Compound & Space group & System & Theory & Remark & Result & measured \\
\hline
Hf2S3Se & P3m1 & - & rev-vdW-DF2 & - & mean atomic volume 23.0 Å3/atom & - \\
germanium nitride & P31c & (11$\bar{2}$0) in-plane biaxial strain of -1.5% & DFT-PBEsol & - & unit cell dimension a 8.162 Å; unit cell dimension c 5.862 Å; volumetric mass density 5.309 g/cc; average nearest-neighbor distance 1.824 Å; distance from nitrogen to the closest atom in its first coordination shell 1.814 Å; distance from N to its farthest first-shell neighbor 1.850 Å & unstrained Ge3N4 (α, P31c): a = 8.196, c = 5.93 Å, density 5.25 g/cm³ \\
MgCuAsBr & P4/mmm & - & DFT (LDA) & - & lowest optical phonon frequency at Γ (imaginary shown as negative) 31.69 cm-1 & - \\
FePtNi$_{6}$ & Fm$\bar{3}$m & - & EAM (force field) & - & v$_{L}$ (polycrystal) 5.084 km s⁻¹; v$_{t}$ (polycrystal) 2.544 km s⁻¹; Debye temperature Θ$_{D}$ from the average sound velocity 381.2 K & - \\
beta-nickel monoaluminide & - & sheared by +3% between the [110] and [001] axes & DFT-r2SCAN & - & theoretical bandgap 0.00 eV & unstrained NiAl (CsCl structure, Pm-3m): band gap 0 eV (metallic, no gap) \\
Cd$_{3}$Zn$_{3}$S$_{5}$Se & P3m1 & - & PET-OMat-S (machine-learned potential) & - & B$_{0}$ 57 GPa & - \\
SrSnS$_{3}$ & R3m & - & DFT-PBE & - & theoretical lowest direct band-gap energy E$_{dir}$ 0.522 eV & - \\
Sn$_{4}$Ge$_{4}$SeTe$_{7}$ & Cm & biaxially strained by -2.25% in the (100) plane, cell otherwise fixed & DFT-PBEsol & - & theoretical bandgap 0.00 eV & - \\
ScInAlGaO6 & R3 & -2.25% biaxial strain in the (0001) plane & DFT-PBEsol & doubtful & harmonic average of the effective mass of holes over crystal directions 2.008 mₑ; average of the two in-plane principal stresses (tension taken as positive) -9.664 GPa & - \\
SiGe$_{3}$ & P3m1 & - & DFT-PBEsol & - & lowest optical phonon frequency at Γ (imaginary shown as negative) 53.29 cm-1 & - \\
In$_{3}$AlAs$_{4}$ & P1 & Cm configuration, 42% heteroatomic pairs & PET-OMat-S (machine-learned potential) & - & mean atomic volume 28.0 Å3/atom & - \\
marcasite-type FeSe2 & Pnnm & - & DFT-PBEsol & - & lowest optical phonon frequency at Γ (imaginary shown as negative) 149.5 cm-1 & - \\
rock-salt aluminum arsenide & - & - & DFT-r2SCAN & - & mean density of states in a window of roughly ±0.2 eV centred on E$_{F}$ 0.347 states/eV per atom; avg. Fermi velocity v$_{F}$ 7.432 10⁵ m/s; relative total energy (Pa$\bar{3}$ phase taken as zero) 184.6 meV per atom & - \\
CaCo2HfO6 & R32 & - & DFT-PBEsol & doubtful: the gap is so narrow that the bands may be inverted & effective mass of electrons 3.20 mₑ & - \\
Mn$_{3}$Al & I4/mmm & (001) in-plane biaxial strain of -2% & optB86b-vdW & - & total magnetic moment per atom 0.38 μ_B/atom & - \\
ScAlN$_{2}$ & R$\bar{3}$m & - & DFT-PBE & without LO-TO splitting & ω$_{max}$(Γ) 668 cm-1 & - \\
CoRuNi$_{2}$Ge$_{4}$ & Pm & +1.2% [010] uniaxial strain & DFT-PBE & - & mean density of states in a window of roughly ±0.2 eV centred on E$_{F}$ 0.387 states/eV per atom & - \\
WS3 & P-421m & at 0.5 GPa & optB88-vdW & - & mean atomic volume 29.8 Å3/atom & - \\
NbN & I41md & +2% biaxial strain in the (100) plane, other dimensions held & DFT-PBE & - & strain-induced change in total energy 19.96 meV per atom; average of the two in-plane principal stresses (tension taken as positive) 14.25 GPa & - \\
Ta$_{2}$NbSi$_{6}$ & C222 & - & CHGNet 0.3.0 (machine-learned potential) & - & mean atomic volume 14.7 Å3/atom & - \\
Ta3NbO10 & Pm & - & DFT-PBE & - & formation enthalpy -2.81 eV per atom & - \\
Si$_{6}$C$_{5}$Ge & P3m1 & - & rev-vdW-DF2 & - & formation enthalpy -0.07 eV per atom & - \\
BAlAsSb & R3m & - & DFT-PBEsol & - & mean atomic volume 20.5 Å3/atom & - \\
Hf$_{2}$VC$_{3}$ & C2/m & -2% [010] uniaxial strain & PET-OMAD-S (machine-learned potential) & - & strain-induced change in total energy 5.999 meV per atom; σ (uniaxial, tension positive) -8.777 GPa & - \\
Ge$_{7}$C & P$\bar{4}$3m & - & DFT-PBE & - & mean atomic volume 20.8 Å3/atom & - \\
MgTm$_{2}$Ni$_{2}$ & P4/mbm & - & DFT-PBE & - & formation enthalpy -0.41 eV per atom & - \\
Na$_{2}$H$_{4}$NiSe$_{2}$O$_{10}$ & P$\bar{1}$ & (100) in-plane biaxial strain of +1% & DFT-PBE & - & highest spin moment of any atom 1.607 μ_B; strain-induced change in total energy 0.294 meV per atom; average of the two in-plane principal stresses (tension taken as positive) 0.726 GPa & - \\
CdSnS3 & R32 & - & DFT-PBEsol & - & mean atomic volume 22.0 Å3/atom & - \\
HfZr5N6 & C2/m & - & DFT-PBE & - & mean density of states in a window of roughly ±0.4 eV centred on E$_{F}$ 0.322 states/eV per atom & - \\
HfVP2 & Imm2 & - & DFT-PBE & - & volumetric mass density 7.602 g/cc; average nearest-neighbor distance 2.479 Å; unit cell dimension a 3.265 Å; lattice parameter b 3.374 Å; unit cell dimension c 11.56 Å; average nearest-neighbor distance at the 6-coordinate Hf site 2.615 Å & - \\
BST50 & R3m & (0001) in-plane biaxial strain of -2.4% & MACE-MPA-0 (machine-learned potential) & - & mean atomic volume 12.4 Å3/atom & - \\
Ga$_{5}$P$_{3}$As$_{2}$ & R3m & (0001) in-plane biaxial strain of +2.4% & DFT-PBE & - & perpendicular strain ε$_{⊥}$ along the (0001) normal -0.938 % & - \\